Calculated properties

r2SCAN+SOC gives Pd₃Ga₃Nb₂ (C222) (remark: doubtful: the cell and its end members may not have kept one structure) a mixing energy relative to NbPd₃ and NbGa₃ in the I4/mmm structure of 96.55 meV per atom.